DFT results

Within RPBE-D3//r2SCAN+rVV10, CF2 adsorbed on amorphous Si2N2O with 1.7 NH2, 3.4 OH and 3.4 NH per nm² (coverage 0.85 per nm², intact) (remark: not checked against measurements; one small patch, and a learned potential made the glass; the surface is metastable, as it has a lower form; at best metastable, as a reacted form is lower in r2SCAN+rVV10) is found to have an Ead (negative values indicate attraction to the surface) of -0.61 eV.
Within ωB97M-V//r2SCAN+rVV10, PH3 adsorbed on hydroxylated β-Ga2O3(010) with 5.8 terminal OH and 5.8 bridging OH per nm² (not dissociated, surface concentration 0.73E14 cm-2) (remark: not checked against measurements) is found to have an Ead (negative values indicate attraction to the surface) of -0.45 eV.
Within ωB97M-V//r2SCAN+rVV10, MoO2Cl2 on clean monoclinic ZrO2(-111) (not dissociated, surface concentration 0.75E14 cm-2) (remark: not checked against measurements; at best metastable, as a reacted form is lower in r2SCAN+rVV10) is found to have an Ead (negative values indicate attraction to the surface) of -3.05 eV.
Within r2SCAN+rVV10, pyridine adsorbed on α-quartz SiO2(0001) with 9.7 geminal silanols per nm² (not dissociated, surface concentration 0.70E14 cm-2) (remark: this method missed its lab check) is found to have an Ead (negative values indicate attraction to the surface) of -0.68 eV.
2,2,6,6-tetramethyl-3,5-heptanedione (enol) adsorbed on β-Si3N4(0001) with 6.0 NH2 and 6.0 NH per nm² (coverage 0.67 per nm², intact) was studied in rev-vdW-DF2//r2SCAN+rVV10 (remark: not checked against measurements), where its Ead (negative values indicate attraction to the surface) equals -0.64 eV.
SiH2Cl2 adsorbed on Ni-terminated δ-Ni2Si(100) (axes b < a < c) precovered with 2.9 PF3 per nm² (simulation cell of 1.05 nm² in the surface plane) was studied in rev-vdW-DF2 (remark: this method missed its lab check on clean surfaces; the layer rearranges into a higher form than its reference, and a lower one may exist; it may split as it lands), where its adsorption energy, with more negative values meaning stronger binding equals -1.49 eV and its change in adsorbate binding energy from the clean surface (positive = weakened, negative = strengthened) equals 0.36 eV.
surface-bound WBr3 on silicon-terminated tetragonal WSi2(112) was studied in rev-vdW-DF2 (remark: this method missed its lab check), where its adsorption energy, with more negative values meaning stronger binding equals -5.65 eV and its formation energy, ΔE_form, using solid W, HBr gas and H2 gas as references equals -3.82 eV.
atomic F adsorbed on bare C54-TiSi2(001) (at an adsorbate coverage of 0.64 per square nanometre) was studied in RPBE (remark: not checked against measurements; the thin slab distorts; the surface is metastable, as it has a lower form), where its Ead (negative values indicate attraction to the surface) equals -5.40 eV and its ΔE_ads relative to ½ F2(g) equals -4.42 eV.
HNMe2 adsorbed on a free monolayer of MoS2 (not dissociated, surface concentration 0.72E14 cm-2) was studied in ωB97M-V//r2SCAN+rVV10 (remark: not checked against measurements), where its Ead (negative values indicate attraction to the surface) equals -0.43 eV.
Within r2SCAN+rVV10, AlMe2(OiPr) adsorbed on bare Pt(111) (coverage 0.94 per nm², intact) (remark: this method missed its lab check; partly dissociated, with a bond stretched by over 18%; counts from the monomer, though the vapour can be largely dimers) is found to have an Ead (negative values indicate attraction to the surface) of -3.06 eV.
RuO3* on O-precovered Ru(0001), 9.8 O nm⁻² (simulation cell of 1.02 nm² in the surface plane) was studied in RPBE//rev-vdW-DF2 (remark: the same calculation in rev-vdW-DF2 missed its lab check on clean surfaces), where its adsorption energy, with more negative values meaning stronger binding equals -1.64 eV and its change in adsorbate binding energy from the clean surface (positive = weakened, negative = strengthened) equals 1.92 eV.
Within r2SCAN+rVV10, aniline adsorbed on hydroxylated anatase TiO2(001), with 4.7 terminal OH per nm² (not dissociated, surface concentration 0.78E14 cm-2) (remark: not checked against measurements; the real surface's reconstruction is left out) is found to have an Ead (negative values indicate attraction to the surface) of -1.07 eV.
Within RPA@PBEsol//r2SCAN+rVV10, adsorbed H2S on unpassivated Ge(100) with a p(2×2) buckled-dimer reconstruction (not dissociated, surface concentration 0.78E14 cm-2) (remark: this method missed its lab check) is found to have an Ead (negative values indicate attraction to the surface) of -0.58 eV.
Within RPBE, OH/(2×2)-O/Ir(111) with a quarter monolayer of fcc-site O (not dissociated, surface concentration 0.98E14 cm-2) (remark: not checked against measurements) is found to have an Ead (negative values indicate attraction to the surface) of -2.37 eV.
Within optB88-vdW//rev-vdW-DF2, BH3/Mo(110) (remark: the same calculation in rev-vdW-DF2 missed its lab check) is found to have an adsorption energy, with more negative values meaning stronger binding of -2.81 eV.
SiH3(NiPr2) adsorbed at the bare (110) facet of InP (not dissociated, surface concentration 0.68E14 cm-2) was studied in RPBE-D3//r2SCAN+rVV10 (remark: the same calculation in r2SCAN+rVV10 missed its lab check), where its Ead (negative values indicate attraction to the surface) equals -0.64 eV.
Within r2SCAN+rVV10, GeBr4 adsorbate on a hydroxylated α-Al2O3(0001) surface with a bridging OH coverage of 15.3 per nm² (not dissociated, surface concentration 0.73E14 cm-2) (remark: not checked against measurements) is found to have an Ead (negative values indicate attraction to the surface) of -0.54 eV.
(3-aminopropyl)triethoxysilane adsorbed on bare β-Mo2N(001) (not dissociated, surface concentration 0.69E14 cm-2) was studied in r2SCAN+rVV10 (remark: this method missed its lab check; the surface is metastable, as it has a lower form), where its Ead (negative values indicate attraction to the surface) equals -3.07 eV.
Within RPBE//rev-vdW-DF2, atomic chlorine adsorbed on the Si-terminated (10-12) surface of NbSi2 with 5.2 preadsorbed iodine atoms per nm² (simulation cell of 1.53 nm² in the surface plane) (remark: the same calculation in rev-vdW-DF2 missed its lab check on clean surfaces) is found to have an adsorption energy, with more negative values meaning stronger binding of -3.12 eV and a change in adsorbate binding energy from the clean surface (positive = weakened, negative = strengthened) of 0.11 eV.
Within r2SCAN+rVV10, AlHMe2 adsorbed on bare RuAl(110) (not dissociated, surface concentration 1.00E14 cm-2) (remark: this method missed its lab check; partly dissociated, with a bond stretched by over 18%; counts from the monomer, though the vapour can be largely dimers; at best metastable, as a reacted form is lower in r2SCAN+rVV10) is found to have an Ead (negative values indicate attraction to the surface) of -2.87 eV.
SiMe3Cl adsorbed on hydroxylated monoclinic HfO2(-111), with 2.3 terminal OH, 2.3 bridging OH and 2.3 H2O per nm² (not dissociated, surface concentration 0.76E14 cm-2) was studied in ωB97M-V//r2SCAN+rVV10 (remark: not checked against measurements), where its Ead (negative values indicate attraction to the surface) equals -0.70 eV.
AlCl3 adsorbed on monolayer WS2 (freestanding) (not dissociated, surface concentration 0.72E14 cm-2) was studied in HSE06-D3//r2SCAN+rVV10 (remark: not checked against measurements; counts from the monomer, though the vapour can be largely dimers), where its Ead (negative values indicate attraction to the surface) equals -1.09 eV.
CH3CHNH/Rh(111) was studied in rev-vdW-DF2 (remark: this method missed its lab check), where its adsorption energy, with more negative values meaning stronger binding equals -1.63 eV and its formation energy w.r.t. CH4(g) + NH3(g) + H2(g) equals 1.10 eV.
Within r2SCAN+rVV10, VO(OiPr)3 adsorbed on bare Cu(111) (not dissociated, surface concentration 0.67E14 cm-2) (remark: this method missed its lab check) is found to have an Ead (negative values indicate attraction to the surface) of -1.80 eV.